Computed values

1. amorphous As-Se-Ge (31 at.% Se and 23 at.% Ge, balance As): r²SCAN+rVV10 (remark: a learned potential made the glass) mass density ρm 4.651 g/cc, E-modulus 27.4 GPa, mean number of nearest neighbours 2.92, mean bond distance 2.453 Å, ΔE_form -0.0169 eV per atom
2. amorphous Al21.9Si17.9O43.4N16.9: r²SCAN with HSE06's shift (remark: a learned potential made the glass) computed Eg (Tauc) 5.19 eV, refractive index at 633 nm 1.740
3. amorphous Te-As-S-Se (22 at.% As, 22 at.% S and 6 at.% Se, balance Te): r²SCAN with HSE06's shift (remark: a learned potential made the glass; this method failed a lab check: Tauc gap, between like materials) computed Eg (Tauc) 0.822 eV
4. amorphous Al68Ge19Si13 oxide: r²SCAN with HSE06's shift (remark: a learned potential made the glass) computed Eg (Tauc) 5.11 eV, refractive index at 633 nm 1.679
5. amorphous Si23.4Al15.6O42.7N18.3: r²SCAN (remark: a learned potential made the glass) energy of formation per atom -2.345 eV per atom
6. amorphous Sn50Ge28Zn22 oxide: r²SCAN with HSE06's shift (remark: a learned potential made the glass) refractive index at 633 nm 1.975
7. amorphous Si-Mg-La-Al-O (cation ratio Si:Mg:La:Al = 47:23:20:10): r²SCAN (remark: a learned potential made the glass) energy of formation per atom -3.134 eV per atom
8. amorphous Ta44Zr37Pb19 oxide: r²SCAN+rVV10 (remark: a learned potential made the glass) mass density ρm 7.200 g/cc, E-modulus 81.8 GPa, average number of nearest neighbors per cation 6.07, mean bond distance 2.148 Å, ΔE_form -3.05 eV per atom
9. amorphous Si-Al-O (cation ratio Si:Al = 94:6): r²SCAN+rVV10 (remark: a learned potential made the glass) mass density ρm 2.229 g/cc, E-modulus 72.4 GPa, average number of nearest neighbors per cation 4.00, mean bond distance 1.627 Å, ΔE_form -2.96 eV per atom
10. amorphous Hf-Al-Nb-O (cation ratio Hf:Al:Nb = 72:23:5): r²SCAN+rVV10 (remark: a learned potential made the glass) mass density ρm 8.059 g/cc, E-modulus 141 GPa, average number of nearest neighbors per cation 6.00, mean bond distance 2.045 Å, ΔE_form -3.56 eV per atom
11. amorphous Hf67Y33 oxynitride with 28% N: r²SCAN with HSE06's shift (remark: a learned potential made the glass) computed Eg (Tauc) 3.59 eV, refractive index at 633 nm 2.254
12. amorphous Ge30As25Se45: r²SCAN with HSE06's shift (remark: a learned potential made the glass; this method failed a lab check: Tauc gap, between like materials) computed Eg (Tauc) 1.28 eV
13. amorphous Hf-Al-Ta-O (cation ratio Hf:Al:Ta = 38:33:29): r²SCAN with HSE06's shift (remark: a learned potential made the glass) computed Eg (Tauc) 4.99 eV, refractive index at 633 nm 1.999
14. amorphous Si51Sr49 oxynitride with 17% N: r²SCAN (remark: a learned potential made the glass) energy of formation per atom -2.797 eV per atom
15. amorphous B0.754C0.246:H (35 at.% H, mass density 1.580 g cm⁻³): r²SCAN+rVV10 (remark: a learned potential made the glass) E-modulus 96.1 GPa, mean number of nearest neighbours 5.21, mean bond distance 1.732 Å, ΔE_form 0.0698 eV per atom, pressure P 1.1 GPa
16. amorphous Sn-Si-In-Zn-O (cation ratio Sn:Si:In:Zn = 31:30:21:18): r²SCAN (remark: a learned potential made the glass) static dielectric constant 11.2
17. amorphous Te-As-Se (40 at.% As and 10.8 at.% Se, balance Te): HSE06 (remark: a learned potential made the glass) computed E_gap (excl. tail states) 1.49 eV
18. amorphous Ge-Se-As (45 at.% Se and 8 at.% As, balance Ge): r²SCAN with HSE06's shift (remark: a learned potential made the glass; this method failed a lab check: Tauc gap, between like materials) computed Eg (Tauc) 0.811 eV
19. amorphous IZO (In:Zn = 62:38): r²SCAN with HSE06's shift (remark: a learned potential made the glass) refractive index at 633 nm 2.139
20. amorphous Te-As-Ge (19 at.% As and 17 at.% Ge, balance Te): a learned potential ρ_mass 5.275 g/cc, total atom concentration 29.35 atoms/nm³, mean number of nearest neighbours per atom 2.643
21. amorphous Al-Ti-Hf-Zr-O (cation ratio Al:Ti:Hf:Zr = 45:29:17:9): r²SCAN (remark: a learned potential made the glass) static dielectric constant 15.3
22. amorphous Ge32As11Te57: r²SCAN with HSE06's shift (remark: a learned potential made the glass; this method failed a lab check: Tauc gap, between like materials) computed Eg (Tauc) 0.467 eV
23. amorphous Zr-Ta-Ti-Hf-O (cation ratio Zr:Ta:Ti:Hf = 30:29:21:20): r²SCAN with HSE06's shift (remark: a learned potential made the glass) computed Eg (Tauc) 4.52 eV, refractive index at 633 nm 2.175
24. amorphous Se-Si (18 at.% Si, balance Se): r²SCAN+D3 (remark: a learned potential made the glass) energy of formation per atom -0.177 eV per atom